[r²SCAN] Ga at the fcc Ag Σ5 (310)[001] symmetric tilt GB, most stable site, solute coverage of 1 atom per 1.07 nm²: smallest Ga-Ag spacing around the Ga solute = 2.55 angstrom, Q_Bader(Ga solute) = 0.28 e, V_Vor(Ga solute) = 17.3 Å³